{"compound": "Ga1 P1", "space_group": "F-43m, no. 216", "system": "Zn substituting for Ga at the (111) coherent twin boundary, twinned by rotation, not reflection, net charge -1", "method": "r2SCAN (VASP)", "remark": "not checked against measurements; uncertain by about 0.005 eV from the potential step across the fault", "dopant segregation energy at the site closest to the fault plane, taken from the side of the polar fault with the lower dopant energy, negative values meaning segregation is favored [eV]": 0.003, "dopant segregation energy at the most favorable site near the fault, taken from the side of the polar fault with the lower dopant energy, negative values meaning segregation is favored [eV]": 0.001}
{"compound": "freestanding Hf0.5Zr0.5O2 membrane with (001) faces and 4 cation layers, derived from the monoclinic P21/c polymorph", "system": "Hf and Zr alternating from plane to plane, clean and uncapped", "method": "LDA on r2SCAN+rVV10 geometries", "remark": "not checked against measurements", "surface energy σ (mean of both faces) [J m-2]": 1.89, "relative energy with the bulk monoclinic (P21/c) phase set to zero [meV per cation]": 783.4, "energy of the parent bulk crystal relative to the bulk monoclinic (P21/c) phase [meV per cation]": 0.3, "abs(E_vac(top face) − E_vac(bottom face)) [eV]": 0.04}
{"compound": "gaseous GaH2(NMe2)", "system": "name: (dimethylamido)dihydridogallium", "method": "CCSD(T)//ωB97X-D3(BJ)", "vertical ionization energy [eV]": 8.42}
{"compound": "ionization of [SnCl(OH)3(H2O)2] in water to its conjugate base [SnCl(OH)4(H2O)]⁻ and H⁺", "method": "ωB97M-V/SMD//B3LYP-D4 with 12 explicit outer waters plus a DLPNO-CCSD(T) correction found without them", "remark": "the same calculation in ωB97M-V/SMD missed its lab check; the method's mean absolute error on like measurements is 1.9 log units", "pKa value at 25 °C": 6.0}